formula & symmetry & method & remark & result & measured \\
\hline
Zn$_{3}$RbSb$_{3}$ & Fmmm & r2SCAN & - & calculated VBM–CBM gap 0.00 eV & - \\
Pt$_{2}$NaTe & R$\bar{3}$m & r2SCAN & - & cell volume per atom 23.3 Å³ per atom & - \\
GaIn$_{2}$BiS$_{6}$ & P2$_{1}$/m & r2SCAN+rVV10 & - & total magnetic moment per atom 0.00 Bohr magnetons per atom & - \\
MnSmCsSe$_{3}$ & Cmcm & r2SCAN+rVV10 & - & ρ 5.10 g cm⁻³; E$_{compound}$ − E$_{competing}$ phases -3 meV/atom & - \\
CrFeCoO$_{4}$ & Imma & r2SCAN & - & total magnetic moment per atom 0.14 Bohr magnetons per atom & CrFeCoO4 (spinel, Fd-3m): saturation moment per atom = 0.143 μB \\
AlKTe$_{2}$ & I4/mcm & r2SCAN+rVV10 & - & cell volume per atom 31.7 Å³ per atom & - \\
hexagonal InFeO$_{3}$ & - & r2SCAN+rVV10 & - & maximum magnetic moment on an individual atom 3.67 μ_B; spontaneous magnetization 0.00 T; energy of the lowest non-ferromagnetic order relative to the ferromagnetic state -279 meV per magnetic atom & - \\
GeOS & Pmc2$_{1}$ & r2SCAN+D4 & - & total magnetic moment per atom 0.00 Bohr magnetons per atom & - \\
Cs2KAuF6 & P4/mmm & HSE06 & - & calculated minimum direct band gap 2.34 eV & - \\
KMo2F7 & Fm-3m & r2SCAN+U & - & calculated minimum direct band gap 1.91 eV & - \\
MgTm$_{4}$S$_{7}$ & P6$_{3}$ & r2SCAN & 4f moments left out & total magnetic moment per atom 0.00 Bohr magnetons per atom & - \\
lithium zinc phosphide & F$\bar{4}$3m & r2SCAN & - & r2SCAN electronic dielectric constant 8.73 & - \\